Simulation summary

* amorphous InGaZnO4, O atom (neighbours Zn at 1.94 Å (which has 5 O), Ga at 1.95 Å (5 O), Ga at 2.02 Å (5 O), Zn at 2.08 Å (5 O)), defect-free, quenched sample 6, 1 eV broadening, energy scale calibrated to ZnO's measured peak: r2SCAN with a full core hole (remark: not checked against measurements; a learned potential made the glass) peak cross-section of the O K-edge absorption (1st of 3 peaks) 1.27 Mb, peak cross-section of the O K-edge absorption (2nd of 3 peaks) 0.86 Mb, peak cross-section of the O K-edge absorption (3rd of 3 peaks) 0.88 Mb
* a-Ga<sub>2</sub>O<sub>3</sub>, O atom (neighbours Ga at 1.82 Å (which has 4 O), Ga at 1.98 Å (5 O), Ga at 2.00 Å (5 O)), defect-free, melt-quenched sample 4, broadened by 1 eV, energy scale aligned to the experimental peak of ZnO: LAK with a full core hole on r2SCAN geometries (remark: not checked against measurements; a learned potential made the glass) peak cross-section of the O K-edge absorption (1st of 4 peaks) 0.99 Mb, peak cross-section of the O K-edge absorption (2nd of 4 peaks) 0.78 Mb, peak cross-section of the O K-edge absorption (3rd of 4 peaks) 0.99 Mb, peak cross-section of the O K-edge absorption (4th of 4 peaks) 0.40 Mb